Calculated properties

r2SCAN-D4//PBE0-D3(BJ) predicts that the gas-phase reaction Co(dmamp)2 → Co(dmamp) + dmamp (dmamp: 1-dimethylamino-2-methyl-2-propoxo) (remark: not checked against measurements) has a bond dissociation enthalpy at 298 K of 464.7 kJ/mol.

r2SCAN-D4//PBE0-D3(BJ) predicts that the gas-phase reaction HfCl4(SMe2) → HfCl4 + Me2S (remark: not checked against measurements) has a bond dissociation enthalpy at 298 K of 71.9 kJ/mol.

HSE06 on r2SCAN geometries gives an In atom (bonded to 6 O at 2.03 to 2.44 Å) in a-InGaZnO (In:Ga:Zn = 1:1:2) (defect-free, melt-quenched sample 5) (remark: such values missed their lab check, which had only other elements; a learned potential made the glass) a ¹¹⁵In quadrupolar coupling constant C_Q of 337 MHz.

DFT-HSE06 predicts that wurtzite Al0.75Sc0.25N with Ca on 8.33% of the cation sites and Zr on 8.33% of the cation sites (stress-free, one quasi-random Al28Sc12Zr4Ca4N48 cell) (remark: this method missed its lab check) has a calculated E_gap (counting any defect levels) of 3.2 eV.

LC-ωPBE-D3(BJ)/SMD//B3LYP-D4 predicts that the aqueous cleavage of the Ge-O bond of GeF3-OSiH3 (a cluster model of SiGe's oxide) by HF2⁻ (3 further explicit waters, etchant at 1 mol/L, associative path) (remark: this method missed its lab check) has a Gibbs free energy of the reactant complex relative to the separated reactants at 25 °C of 35.6 kJ/mol, a ΔG(INT1, adduct) at 25 °C relative to separated reactants of -44.7 kJ/mol, a Gibbs free energy ΔG at 25 °C of the second transition state, in which the Ge–F bond forms and hydrogen is transferred, referenced to infinitely separated reactants of -32.8 kJ/mol, a ΔG(IM2) relative to isolated reactants (adduct, T = 25 °C) of -73.5 kJ/mol, a Gibbs energy of the third reaction intermediate (adduct) minus the summed Gibbs energies of the individual reactants at 25 °C of -78.6 kJ/mol and a relative Gibbs energy of TS4 (Ge-O bond breaking, 25 °C, separated reactants set to zero) of -29.8 kJ/mol.

PBEsol + non-self-consistent spin-orbit coupling on rescaled r2SCAN geometries gives an isolated 0.95 nm thick (110) slab of Ir [Fm-3m, cubic] (7 atomic layers thick, [001] transport direction, T = 300 K) (remark: not checked against measurements) a ballistic electrical conductance per unit transverse length of 14.3 G₀/nm, an area-normalized ballistic conductance of 1.17 ×10¹⁵ S/m², a per-area ballistic conductance ratio (G/A)/(G/A)_bulk of 0.601 and a σ/σ_bulk (same constant τ) of 0.262.

transition-state theory on r2SCAN+rVV10 predicts that MoCl5 adsorbed on a full inhibitor layer of 3-hexyne (bound by hexyne → C6H9* + ½ H2; 3.3 per nm²) on clean Mo(110) surface (1.54 nm² periodic slab, gas held at 10 Pa) (remark: not checked against measurements; each molecule is taken to wait as the bound ion; the adsorbed precursor is ionized, so this holds only at about one per cell; with estimated vibrations) has a log10 θ_eq of the intact molecule at 400 °C, neglecting reactions of -1.4.

rev-vdW-DF2 on r2SCAN+rVV10 geometries predicts that one triplet O2 molecule in organosilicate glass (SiCOH) with CH2 as a quarter of its bridges (modelled as Si32C16O48H32) (at one cell's bottleneck, in a ring of 8 Si, 2 C and 6 O atoms, centred 2.11 Å from the nearest atom of the undisturbed glass, closest contact O to H 2.23 Å) (remark: not checked against measurements; the glass is a bond-switching model; the search can miss sites where the gas takes an electron or reacts) has an activation energy for permeation, from the gas phase to the top of the easiest path through the glass of 0.71 eV and a diffusion barrier (highest point on the lowest-barrier path through the glass, relative to the lowest-energy site) of 0.98 eV.